reaction Ru(PhEt)(chd)* → Ru(cyclo[CH2CHCHCHCHCH])(PhEt)* + H* on Ru(0001) precovered with 5.0 O per nm², 1.59 nm² cell, PhEt: ethylbenzene, chd: 1,3-cyclohexadiene; rev-vdW-DF2 (remark: this method missed its lab check on clean surfaces' barriers); energy barrier for the surface reaction from the adsorbed initial state 1.46 eV; transition-state energy relative to that on the clean surface, both referenced to the gas phase 0.40 eV
decomposition CH3CH2CH3* → CH3CH2CH2* + H* over Ni-terminated δ-Ni2Si(100), indexed with b < a < c; RPBE//rev-vdW-DF2 (remark: the reactant is unbound in this method, so this means little); energy barrier for the surface reaction from the adsorbed initial state 0.92 eV
reaction AlH3(N(CH3)3)* → AlH2(N(CH3)3)* + H* on Mo(110) precovered with 5.3 Br per nm², 1.12 nm² cell; r2SCAN+rVV10//rev-vdW-DF2 (remark: the same calculation in rev-vdW-DF2 missed its lab check on clean surfaces' barriers; the layer rearranges into a higher form than its reference, and a lower one may exist; it may split as it lands); energy barrier for the surface reaction from the adsorbed initial state 0.20 eV
bond scission of adsorbed SiI3N(CH3)2 that gives N(CH3)2* and SiI3* on the Si-terminated (110) surface of Mo3Si; r2SCAN+rVV10//rev-vdW-DF2 (remark: the same calculation in rev-vdW-DF2 missed its lab check; an adsorbate has partly split); energy barrier for the surface reaction from the adsorbed initial state 0.40 eV
migration of N(CH3)2 from adsorbed Al(N(CH3)2)(acac) onto the Al/Ir-terminated IrAl(110) surface to leave adsorbed Al(acac), acac: acetylacetonate; rev-vdW-DF2 (remark: this method missed its lab check); energy barrier for the surface reaction from the adsorbed initial state 1.14 eV
the reaction CH2CO* → CH2* + CO* on Si-terminated CoSi2(111); rev-vdW-DF2 (remark: this method missed its lab check); energy barrier for the surface reaction from the adsorbed initial state 1.11 eV; transition-state level on the energy profile, with the gas-phase reactant as zero -0.60 eV
reaction acac* → CH3C(O)CHC(CH2)O* + H* on Al-terminated θ-CuAl2(001), acac: acetylacetonate; optB88-vdW//rev-vdW-DF2 (remark: the same calculation in rev-vdW-DF2 missed its lab check; the surface itself rearranges); energy barrier for the surface reaction from the adsorbed initial state 1.08 eV
SiClF3_ads → SiF3_ads + Cl_ads on silicon-terminated NiSi2(111); rev-vdW-DF2 (remark: this method missed its lab check); energy barrier for the surface reaction from the adsorbed initial state 0.71 eV; transition-state level on the energy profile, with the gas-phase reactant as zero 0.45 eV
the reaction MoO2(NH)Cl2* → MoO2(NH)Cl* + Cl* on Mo/N-terminated β-Mo2N(001); RPBE//rev-vdW-DF2; energy barrier for the surface reaction from the adsorbed initial state 0.09 eV
the reaction SiCl3CH3* → CH3* + SiCl3* on Si-terminated tetragonal WSi2(112); rev-vdW-DF2 (remark: this method missed its lab check; only an estimate, as no saddle converged); energy barrier for the surface reaction from the adsorbed initial state 1.96 eV; transition-state level on the energy profile, with the gas-phase reactant as zero 1.52 eV
Al(CH3)3Br(ads) → Al(CH3)3(ads) + Br(ads) on Al3Sc(111) with mixed Al/Sc termination; optB88-vdW//rev-vdW-DF2 (remark: the same calculation in rev-vdW-DF2 missed its lab check; an adsorbate has partly split); energy barrier for the surface reaction from the adsorbed initial state 0.06 eV
Ta(NH3)Cl5* → Ta(HCl)(NH2)Cl4* on the N-terminated ε-TaN(10-11) surface; optB88-vdW//rev-vdW-DF2 (remark: the same calculation in rev-vdW-DF2 missed its lab check; only an estimate, as no saddle converged; the top lies below the separated reactants or products); energy barrier for the surface reaction from the adsorbed initial state 2.00 eV
the reaction SiCl2N(CH3)2* → N(CH3)2* + SiCl2* on Si-terminated C49-TiSi2(021) (axes a < c < b); r2SCAN+rVV10//rev-vdW-DF2 (remark: the same calculation in rev-vdW-DF2 missed its lab check; the barrier may be too low, as DFT didn't follow the whole path); energy barrier for the surface reaction from the adsorbed initial state 0.43 eV
HCHO_ads → CH2_ads + O_ads on aluminum-terminated Al3Ta(110); RPBE//rev-vdW-DF2; energy barrier for the surface reaction from the adsorbed initial state 0.25 eV; transition-state level on the energy profile, with the gas-phase reactant as zero -0.61 eV
reaction Pt(CH3)2(cod)* → Pt(CH3)(cod)* + CH3* on Si-terminated PtSi(011) (axes b < a < c), cod: 1,5-cyclooctadiene; rev-vdW-DF2 (remark: this method missed its lab check; it probably has a faster way to split; DFT didn't follow the whole path); energy barrier for the surface reaction from the adsorbed initial state 0.39 eV; transition-state level on the energy profile, with the gas-phase reactant as zero -1.63 eV
the reaction CH2NH2* → CH2* + NH2* on Co/Si-terminated CoSi(100); RPBE//rev-vdW-DF2; energy barrier for the surface reaction from the adsorbed initial state 1.02 eV